Computed values

According to HSE06 hybrid DFT, monoclinic Rh2BiSbS2 (P21) ((4,4) superlattice) has a mean interatomic distance between antimony and its 4 nearest neighbouring atoms of 2.567 Å and a mean interatomic distance between bismuth and its 4 nearest neighbouring atoms of 2.630 Å. According to r²SCAN+D3(BJ), a two-dimensional (2D) nanosheet of SnAsSe3 has a density of states within about 0.2 eV of the Fermi energy of 0.486 states/eV per atom. At the EAM (force field) level, Ni2Pd2Au (Pmmn) (2 + 2 superlattice) shows a K0 of 159 GPa. According to r2SCAN meta-GGA, orthorhombic NiGe2 (nickel digermanide) (Pnnm) has a mean atomic volume of 15 Å³ per atom. At the DFT (PBEsol) level, tetragonal Fe2PtPdSiGe (P4mm) ((2,2) superlattice) shows a ΔEf of -0.4 eV/atom. At the r2SCAN meta-GGA level, monoclinic CuAgAs2S2 (P21/c) ((2,2) superlattice) shows a density ρ of 5.034 g/cm³, a mean distance to the closest neighbouring atom of 2.297 Å, a unit-cell edge length a of 7.824 Å, a unit-cell parameter b of 5.640 Å, a cell parameter along the c axis of 11.53 Å and a ∠(a, c) of the conventional cell of 92.20 °. According to r2SCAN meta-GGA, monoclinic Sc4Zn2SeS (C2/m) ((2,2) superlattice) has a mean interatomic distance between sulfur and its 6 nearest neighbouring atoms of 2.623 Å and a mean interatomic distance between selenium and its 6 nearest neighbouring atoms of 2.752 Å. According to r2SCAN meta-GGA, tetragonal HfTiGe (P4/nbm) ((2,2) superlattice) has a ΔEf of -0.6 eV/atom. According to DFT-LDA, a two-dimensional (2D) nanosheet of Ta2CSeTe (two monolayers in the same orientation, tellurium above carbon) has a density of states within about 0.2 eV of the Fermi energy of 0.171 states/eV per atom and an interlayer binding energy Eb of the two sheets of 0.196 J m⁻². At the r2SCAN meta-GGA level, SrCaMo2O8 (P-1) (2 + 2 superlattice) shows a computed energy gap of 3.9 eV. At the DFT (PBEsol) level, orthorhombic TaAl2 (Pnma) shows a density of states within about 0.4 eV of the Fermi energy of 0.403 states/eV per atom. At the HSE06 hybrid DFT level, tetragonal InSn (P4/mmm) ((1,1) superlattice) shows a density of states within about 0.4 eV of the Fermi energy of 0.425 states/eV per atom. At the PET-MAD-S 1.6 (machine-learned potential) level, PdCu4Au2 (P-4m2) shows a ΔEf of 0.0 eV/atom. At the DFT-LDA level, orthorhombic RbKNb2O6 (Amm2) ((1,1) superlattice) (remark: doubtful: it includes the strain energy of another functional's geometry) shows a ΔEf of -2.9 eV/atom. At the PET-OMat-S (machine-learned potential) level, NbMoW6 (Pmmn) (2 + 2 superlattice) shows a ΔEf of 0.0 eV/atom. At the SevenNet-l3i5 (machine-learned potential) level, tetragonal LaYZn2As2O2 (P4mm) ((1,1) superlattice) shows a highest Γ-point phonon frequency of the simulation cell of 428.8 cm⁻¹. At the MS-PBEl level, tetragonal VZnGa2 (I-4m2) shows a density of states within about 0.4 eV of the Fermi energy of 0.505 states/eV per atom. At the WC level, tetragonal V2Cu2AlIn (P4mm) ((1,1) superlattice) shows a density of states within about 0.4 eV of the Fermi energy of 0.598 states/eV per atom. According to PET-OMat-S (machine-learned potential), tetragonal BaMgBiH (P4/nmm) has a K0 of 26 GPa. According to DFT (PBEsol), hexagonal BaHOCl (P63mc) has a CBM effective mass of 0.42 m_e. At the rVV10 level, 3R-NbSe2 (R3m) shows a single-crystal elastic constant C33 of 53.50 GPa, a single-crystal elastic constant C44 of 9.68 GPa and a Poisson's ratio (Voigt–Reuss–Hill average) of 0.284. According to evGW0@r²SCAN, tetragonal CuInBr4 (I-4) has a computed energy gap of 3.0 eV. At the DFT (PBEsol) level, YBiO3 (P-3m1) (2 + 2 superlattice) shows an orientationally averaged electronic relative permittivity εr,∞ of 6.122, a static refractive index n(0) averaged over directions of 2.474 and a ne − no of -0.074. According to DFT (PBEsol), Cu2GeS3 (Imm2) has a mean atomic volume of 18 Å³ per atom. At the rVV10 level, a sheet of BSe (two layers, parallel, Se over B) shows a conduction band minimum below the vacuum level of 3.3 eV. At the EAM (force field) level, TiTaCu (P4/nmm) shows a K0 of 107 GPa. According to HSE06 hybrid DFT, EuHCl (P4/nmm) has a largest local magnetic moment (spin contribution) of 6.712 μB. At the RPA@r²SCAN level, hexagonal SrAuSi (P-6m2) shows a ΔEf of -0.6 eV/atom. According to DFT (PBEsol), cubic Be4IrAl (F-43m) has a direction-averaged hole mass mh (harmonic mean) of 0.290 m_e, an arithmetic mean of the Voigt and Reuss shear moduli of 175.5 GPa, an aggregate Young's modulus Y (VRH) of 402.8 GPa, a single-crystal elastic constant C11 of 436.9 GPa, a single-crystal elastic constant C12 of 67.22 GPa and a single-crystal elastic constant C44 of 169.5 GPa. At the r2SCAN meta-GGA level, TiVN2 (R-3m) (4 + 4 superlattice) shows a density of states within about 0.4 eV of the Fermi energy of 0.637 states/eV per atom. According to SCAN, post-perovskite magnesium metagermanate has a strong-absorption onset (α = 10 μm⁻¹) of 5.123 eV, an optical reflectance for 589 nm light of 10.05 %, an index of refraction at 589 nm of 1.929, an optical extinction coefficient at a wavelength of 589 nm of 0.000, an index of refraction at 193 nm of 2.207 and an optical extinction coefficient at a wavelength of 193 nm of 0.281. Measurements on MgGeO3 (phase not stated) find a refractive index of 1.759 (at 589 nm, greatest principal value). According to DFT (PBEsol), tetragonal CaPd2SnSi (I4mm) has a mean atomic volume of 19 Å³ per atom.